Calculated properties

monoclinic zirconium oxide, Pd(Zr), ground-state structure at each charge state q
functional: HSE06
remark: not checked against measurements
change in formation energy at a hydrostatic volume change of -1.5% (charge 0): -37 meV
change in formation energy at a hydrostatic volume change of +1.5% (charge 0): 44 meV
change in formation energy at -2% biaxial strain in the (001) plane (charge 0): -226 meV
change in formation energy at +2% biaxial strain in the (001) plane (charge 0): 182 meV
change in formation energy at -1% strain under uniaxial stress along [100] (charge 0): -3 meV
change in formation energy at +1% strain under uniaxial stress along [100] (charge 0): 5 meV

3C-carborundum (F-43m), H(i)-Vac(C) associate, ground-state structure at each charge state q
functional: HSE06
remark: not checked against measurements
change in formation energy at a hydrostatic volume change of -1.5% (charge 0): 23 meV
change in formation energy at a hydrostatic volume change of +1.5% (charge 0): -31 meV
change in formation energy at -1% strain under uniaxial stress along [110] in the most favourable orientation (charge 0): -165 meV
change in formation energy at +1% strain under uniaxial stress along [110] in the most favourable orientation (charge 0): -65 meV